## bare Mo(110) slab, surface Mo atom (bonded to 10 Mo, and to W and 2 Cl of the adsorbate; 0.1 Å above the adsorbate-free surface's top heavy atom) beside intact adsorbed WOCl4, adsorbed at an areal density of 0.89/nm²
r2SCAN on r2SCAN+rVV10 geometries results
remark: partly dissociated, with a bond stretched by over 18%; at best metastable, as a reacted form is lower
net Bader charge of the molybdenum atom in the ground state: 0.22 e
QTAIM charge of Mo in the presence of the core hole, including the hole's charge: -0.22 e